isolated neutral Mo–Os atom pair, collision: head-on, energy: CM frame, electronic state: lowest found / scalar-relativistic r2SCAN (remark: not checked against measurements; lacks spin-orbit coupling, which matters here) / apsis of the collision at 1 eV 1.686 Å / apsis of the collision at 3 eV 1.637 Å / apsis of the collision at 10 eV 1.526 Å / apsis of the collision at 30 eV 1.372 Å / apsis of the collision at 100 eV 1.158 Å
isolated neutral Br–Lu atom pair, collision: head-on, energy: CM frame, electronic state: lowest found / scalar-relativistic ωB97M-V (remark: not checked against measurements) / apsis of the collision at 1000 eV 0.673 Å / apsis of the collision at 3000 eV 0.4968 Å
isolated neutral Zr–Cs atom pair, collision: head-on, energy: CM frame, electronic state: lowest found / scalar-relativistic r2SCAN (remark: not checked against measurements) / apsis of the collision at 300 eV 0.979 Å / apsis of the collision at 1000 eV 0.709 Å / apsis of the collision at 3000 eV 0.506 Å
isolated neutral Be–Sr atom pair, collision: head-on, energy: CM frame, electronic state: lowest found / scalar-relativistic ωB97M-V (remark: not checked against measurements) / apsis of the collision at 1 eV 2.561 Å / apsis of the collision at 3 eV 2.024 Å / apsis of the collision at 10 eV 1.432 Å / apsis of the collision at 30 eV 1.096 Å / apsis of the collision at 100 eV 0.789 Å / apsis of the collision at 300 eV 0.543 Å
isolated neutral Zr–Ta atom pair, collision: head-on, energy: CM frame, electronic state: lowest found / scalar-relativistic CCSD(T) (remark: not checked against measurements) / apsis of the collision at 300 eV 0.935 Å / apsis of the collision at 1000 eV 0.699 Å / apsis of the collision at 3000 eV 0.516 Å
isolated neutral La–Ir atom pair, collision: head-on, energy: CM frame, electronic state: lowest found / scalar-relativistic r2SCAN (remark: not checked against measurements) / apsis of the collision at 1000 eV 0.769 Å / apsis of the collision at 3000 eV 0.569 Å
isolated neutral Mg–Rb atom pair, collision: head-on, energy: CM frame, electronic state: lowest found / scalar-relativistic CCSD(T) (remark: not checked against measurements) / apsis of the collision at 1000 eV 0.4885 Å / apsis of the collision at 3000 eV 0.3181 Å
an isolated pair of neutral N and Na atoms, lowest electronic state found, head-on collision, by centre-of-mass energy / scalar-relativistic LDA (remark: not checked against measurements) / apsis of the collision at 1 eV 1.560 Å / apsis of the collision at 3 eV 1.437 Å / apsis of the collision at 10 eV 1.157 Å / apsis of the collision at 30 eV 0.879 Å / apsis of the collision at 100 eV 0.634 Å / apsis of the collision at 300 eV 0.450 Å
an isolated pair of neutral He and Ta atoms, lowest electronic state found, head-on collision, by centre-of-mass energy / scalar-relativistic PBE0 (remark: not checked against measurements; lacks spin-orbit coupling, which matters here) / apsis of the collision at 1 eV 1.678 Å / apsis of the collision at 3 eV 1.417 Å / apsis of the collision at 10 eV 1.162 Å / apsis of the collision at 30 eV 0.922 Å / apsis of the collision at 100 eV 0.665 Å
isolated neutral Na–Cl atom pair, collision: head-on, energy: CM frame, electronic state: lowest found / scalar-relativistic MP2 (remark: not checked against measurements) / apsis of the collision at 1000 eV 0.383 Å / apsis of the collision at 3000 eV 0.2337 Å
isolated neutral Ge–Tl atom pair, collision: head-on, energy: CM frame, electronic state: lowest found / scalar-relativistic MP2 (remark: not checked against measurements) / apsis of the collision at 300 eV 0.932 Å
neutral Sr atom interacting with a second neutral Sr atom in vacuum, collision: head-on, energy: CM frame, electronic state: lowest found / scalar-relativistic Hartree-Fock (remark: not checked against measurements) / apsis of the collision at 1 eV 3.222 Å / apsis of the collision at 3 eV 2.634 Å / apsis of the collision at 10 eV 2.022 Å / apsis of the collision at 30 eV 1.603 Å / apsis of the collision at 100 eV 1.216 Å / apsis of the collision at 300 eV 0.911 Å